Computed values

Compound & Case & Method & Remark & Result \\
\hline
amorphous Ga-Zn oxide (Ga:Zn = 2:1) & Ga atom (bonded to 4 O; 3.74 Å from the defect) at an O vacancy holding one H (charge -1; as H on metal; the missing O was bonded to 2 Ga and 2 Zn; nearest metals Ga at 1.1 Å, Ga at 1.7 Å, Zn at 2.5 Å, Ga at 3.2 Å and Zn at 3.4 Å) & DFT-r2SCAN & such values missed their lab check; a learned potential made the glass; metals trap two of the electrons, and in HSE06 such forms are almost never as stable as charge +1; includes a lasting rearrangement of the glass & quadrupole coupling C_Q of ⁷¹Ga -18.6 MHz; field-gradient asymmetry η 0.65 \\
acetic acid adsorbed on bare Si0.5Ge0.5(100), with buckled dimers (p(2×2)) & non-dissociative adsorption, θ = 0.82 nm⁻² & HSE06-D3//r2SCAN+rVV10 & the same calculation in r2SCAN+rVV10 missed its lab check; one random arrangement of the alloy & adsorption energy (negative if bound) -1.36 eV \\
dissociation of Ru(TMM)(CO)* into Ru(CO)* and TMM* on Ru(10-15) & tmm: trimethylenemethane & rev-vdW-DF2 & - & Ru-C distance in the transition state (breaking bond) 3.11 Å; magnitude of the transition state's imaginary frequency (rigid slab) 110 cm-1; net Bader charge on the adsorbate in the transition state -0.75 e; zero-point correction to the forward barrier -0.09 eV \\
the gas-phase dissociative ionization e⁻ + BEt → B⁺ + C2H5 + 2 e⁻ & - & r2SCAN-D4//ωB97X-D3(BJ) & not checked against measurements & thermochemical threshold energy at 0 K 12.25 eV \\
reaction Ni(dmap)2* + O* → Ni(CH3N(CH2)CH2CH(CH3)O)(dmap)* + OH* on Ni(111) & dmap: 1-dimethylamino-2-propoxide & harmonic transition-state theory on rev-vdW-DF2 & this method missed its lab check on barriers & log10 of the forward rate constant in s⁻¹ (200 °C, per site at unit coverages) -0.3; log10 of the forward rate constant in s⁻¹ (300 °C, per site at unit coverages) 1.9; log10 of the forward rate constant in s⁻¹ (400 °C, per site at unit coverages) 3.6; log10 of the backward rate constant in s⁻¹ (300 °C, per site at unit coverages) 0.2 \\
α-cristobalite SiO2(101) with 4.9 Cl per nm² & recoil ejection of Cl from the surface, kick along the outward normal to the Cl atom, which has 1 Cl-Si bond to the surface and is outermost, 1.63 nm² cell at 0 K & r2SCAN molecular dynamics & not checked against measurements & threshold recoil energy 5.87 eV; ratio of the threshold recoil energy to the frozen-atom removal energy 1.17 \\
gaseous Ti(SH)3⁻ & triplet, anion of: tris(sulfanyl)titanium & PBE0-D3(BJ)//ωB97X-D3(BJ) & the singlet is spin-contaminated, so the true gap is probably about twice this & electronic energy of the singlet relative to the triplet 0.30 eV \\
Mg in place of Ga paired with Hf in place of Ga at the 180° domain wall on (10-10) in wurtzite GaN & the zigzag inversion boundary IDB*, charge 0, defect at (0.333, 0.667, 0) and (-0.667, -0.333, 0) of the non-polar parent's cell, one defect per 99 Å² of wall, wall moving held flat & r2SCAN on r2SCAN+rVV10 geometries & not checked against measurements & highest overall climb for the wall to pass the defect (easier direction) 3.571 eV; highest overall climb for the wall to pass the defect (harder direction) 3.668 eV; barrier for the same area of wall without the defect 3.418 eV \\